DFT results

| Compound | Space group | System | Method | Remark | Result |
|---|---|---|---|---|---|
| m-ZrO2 | - | N(O)–La(Zr) pair, in its lowest form at each charge | r²SCAN | not checked against measurements | lowest principal value of the force dipole tensor at defect charge q = 0 (positive when it dilates the crystal) 10.8 eV; middle principal value of the elastic dipole tensor Pij at q = 0 (positive = expands the crystal) 17.8 eV; largest eigenvalue of the defect force-dipole tensor at charge 0 (positive when the defect expands the lattice) 26.3 eV |
| beta-Ga2O3 | C2/m | Ti on Ga's site next to a vacancy of Ga, in its lowest form at each charge | r²SCAN | the supercell may bias an open shell's anisotropy; not checked against measurements | lowest principal value of the force dipole tensor at defect charge q = 0 (positive when it dilates the crystal) -11.0 eV; middle principal value of the elastic dipole tensor Pij at q = 0 (positive = expands the crystal) -4.3 eV; largest eigenvalue of the defect force-dipole tensor at charge 0 (positive when the defect expands the lattice) 3.6 eV |
| low quartz (SiO2) | - | Na(i)–Mg(Si) pair, in its lowest form at each charge | DD-r2SCAN | not checked against measurements | algebraically smallest eigenvalue of Pij, the elastic dipole tensor, in the -1 charge state with EF at the valence-band edge (positive if the crystal expands) 2.8 eV; intermediate principal value of the elastic dipole tensor (positive = expansive) for charge state -1, Fermi level at the VBM 4.8 eV; largest principal value of the elastic dipole tensor in charge state -1 with the Fermi level at the VBM (positive for lattice expansion) 14.2 eV |
| Ge | - | Pt(Ge) center, in its lowest form at each charge | DD-r2SCAN | - | algebraically smallest eigenvalue of Pij, the elastic dipole tensor, in the +1 charge state with EF at the valence-band edge (positive if the crystal expands) -3.2 eV; intermediate principal value of the elastic dipole tensor (positive = expansive) for charge state +1, Fermi level at the VBM -2.3 eV; largest principal value of the elastic dipole tensor in charge state +1 with the Fermi level at the VBM (positive for lattice expansion) 5.0 eV |
| AlN | - | S(N)–S(N) pair, in its lowest form at each charge | r²SCAN | not checked against measurements | algebraically smallest eigenvalue of Pij, the elastic dipole tensor, in the -1 charge state with EF at the valence-band edge (positive if the crystal expands) 40.2 eV; intermediate principal value of the elastic dipole tensor (positive = expansive) for charge state -1, Fermi level at the VBM 40.5 eV; largest principal value of the elastic dipole tensor in charge state -1 with the Fermi level at the VBM (positive for lattice expansion) 45.4 eV |
| ordered Hf0.5Zr0.5O2 | Pc, #7 | Sr(Hf)–Mg(Hf) pair, an ordered alloy, in its lowest form at each charge | HSE | not checked against measurements | lowest principal value of the force dipole tensor at defect charge q = 0 (positive when it dilates the crystal) 6.1 eV; middle principal value of the elastic dipole tensor Pij at q = 0 (positive = expands the crystal) 16.9 eV; largest eigenvalue of the defect force-dipole tensor at charge 0 (positive when the defect expands the lattice) 27.3 eV |
| quartz-type GeO2 | - | Pd(i) center, in the lowest form on its migration path | HSE | a rival form or path lies close; not checked against measurements | algebraically smallest eigenvalue of Pij, the elastic dipole tensor, in the +2 charge state with EF at the valence-band edge (positive if the crystal expands) -2.2 eV; intermediate principal value of the elastic dipole tensor (positive = expansive) for charge state +2, Fermi level at the VBM 0.5 eV; largest principal value of the elastic dipole tensor in charge state +2 with the Fermi level at the VBM (positive for lattice expansion) 4.6 eV |
| rutile SnO2 | - | Nb(Sn) center, in its lowest form at each charge | r²SCAN | not checked against measurements | algebraically smallest eigenvalue of Pij, the elastic dipole tensor, in the +1 charge state with EF at the valence-band edge (positive if the crystal expands) -4.9 eV; intermediate principal value of the elastic dipole tensor (positive = expansive) for charge state +1, Fermi level at the VBM -3.6 eV; largest principal value of the elastic dipole tensor in charge state +1 with the Fermi level at the VBM (positive for lattice expansion) -0.5 eV |
| HfO2 | Pca21 | C on O's site next to N on O's site, in its lowest form at each charge | r²SCAN | the supercell may bias an open shell's anisotropy; not checked against measurements | lowest principal value of the force dipole tensor at defect charge q = 0 (positive when it dilates the crystal) -12.0 eV; middle principal value of the elastic dipole tensor Pij at q = 0 (positive = expands the crystal) 7.4 eV; largest eigenvalue of the defect force-dipole tensor at charge 0 (positive when the defect expands the lattice) 18.2 eV |
| 4H-SiC | - | vanadium on the Si site next to F on the C site, in its lowest form at each charge | HSE | not checked against measurements | algebraically smallest eigenvalue of Pij, the elastic dipole tensor, in the -1 charge state with EF at the valence-band edge (positive if the crystal expands) -0.8 eV; intermediate principal value of the elastic dipole tensor (positive = expansive) for charge state -1, Fermi level at the VBM 6.1 eV; largest principal value of the elastic dipole tensor in charge state -1 with the Fermi level at the VBM (positive for lattice expansion) 37.0 eV |
| wurtzite GaN | P63mc | Ca on Ga's site next to Ca on Ga's site, in its lowest form at each charge | r²SCAN | not checked against measurements | algebraically smallest eigenvalue of Pij, the elastic dipole tensor, in the -1 charge state with EF at the valence-band edge (positive if the crystal expands) 21.4 eV; intermediate principal value of the elastic dipole tensor (positive = expansive) for charge state -1, Fermi level at the VBM 29.5 eV; largest principal value of the elastic dipole tensor in charge state -1 with the Fermi level at the VBM (positive for lattice expansion) 29.7 eV |
| θ-TaN | P-6m2 | Ni on Ta's site | GGA-PBEsol | not checked against measurements | lowest principal elastic dipole moment (positive sign: defect expands the lattice) -11.9 eV; P2, elastic dipole tensor eigenvalue with P1 ≤ P2 ≤ P3 (positive for expansion) -3.0 eV; maximum eigenvalue of the elastic dipole tensor Pij (positive = expansive) -3.0 eV |
| α-Al2O3 | R-3c, #167 | Cl(O)–Ca(Al) pair, in its lowest form at each charge | HSE | the supercell may bias an open shell's anisotropy; not checked against measurements | algebraically smallest eigenvalue of Pij, the elastic dipole tensor, in the +2 charge state with EF at the valence-band edge (positive if the crystal expands) 27.9 eV; intermediate principal value of the elastic dipole tensor (positive = expansive) for charge state +2, Fermi level at the VBM 37.0 eV; largest principal value of the elastic dipole tensor in charge state +2 with the Fermi level at the VBM (positive for lattice expansion) 51.6 eV |
| InP | - | H(i)–S(P) pair, in its lowest form at each charge | HSE | - | lowest principal value of the force dipole tensor at defect charge q = 0 (positive when it dilates the crystal) 2.2 eV; middle principal value of the elastic dipole tensor Pij at q = 0 (positive = expands the crystal) 2.2 eV; largest eigenvalue of the defect force-dipole tensor at charge 0 (positive when the defect expands the lattice) 3.4 eV |
| bixbyite In2O3 | - | Ga(In) center, in its lowest form at each charge | r²SCAN | not checked against measurements | lowest principal value of the force dipole tensor at defect charge q = 0 (positive when it dilates the crystal) -9.6 eV; middle principal value of the elastic dipole tensor Pij at q = 0 (positive = expands the crystal) -9.6 eV; largest eigenvalue of the defect force-dipole tensor at charge 0 (positive when the defect expands the lattice) -7.8 eV |
| MgO | - | Sc(Mg)–Ga(Mg) pair, in its lowest form at each charge | DD-r2SCAN | the supercell may bias an open shell's anisotropy; not checked against measurements | algebraically smallest eigenvalue of Pij, the elastic dipole tensor, in the -1 charge state with EF at the valence-band edge (positive if the crystal expands) 16.1 eV; intermediate principal value of the elastic dipole tensor (positive = expansive) for charge state -1, Fermi level at the VBM 22.8 eV; largest principal value of the elastic dipole tensor in charge state -1 with the Fermi level at the VBM (positive for lattice expansion) 25.3 eV |